## CuO8P2Sb (P21/m, #11)
r²SCAN results
elastic constant (C11): 76.2 GPa
elastic constant (C12): 27.0 GPa
elastic constant (C13): 0.9 GPa
elastic constant (C22): 150 GPa
elastic constant (C23): 19.4 GPa
elastic constant (C33): 81.0 GPa

## BiCr2O8Y (F222, #22)
r2SCAN+U results
elastic constant (C11): 306 GPa
elastic constant (C12): 86.7 GPa
elastic constant (C13): 90.8 GPa
elastic constant (C22): 137 GPa
elastic constant (C23): 118 GPa
elastic constant (C33): 147 GPa

## TlSnSbO6 (P42nm)
HSE results
calculated band gap: 1.69 eV

## AgAsSr2 (Amm2, #38)
r2SCAN+rVV10 results
nearest neighbours (Ag–As): 2.90 Å
nearest neighbours (Sr–As): 3.22 Å
nearest neighbours (Sr–Ag): 3.24 Å

## Ga2SSi (I-42d, #122)
r²SCAN results
band centre from the valence band top (filled shells, S 3p): -3.96 eV

## ordered Sr2In0.5Ga0.5 (P-1, #2)
r²SCAN results
electrons per atom (filled shells, In 5s): 1.7
band centre from the Fermi level (filled shells, In 5s): -5.06 eV
electrons per atom (filled shells, In 5p): 3.6
band centre from the Fermi level (filled shells, In 5p): -0.83 eV
electrons per atom (filled shells, Ga 4s): 1.5
band centre from the Fermi level (filled shells, Ga 4s): -5.71 eV

## Ag2BaIn10 (Fmmm, #69)
r²SCAN results
formation energy: -0.18 eV/atom

## CaNiO3 (P63/mmc, #194)
r2SCAN+U results
mean Bader charge (Ca): 1.67 e
mean Bader charge (Ni): 1.47 e
mean Bader charge (O): -1.05 e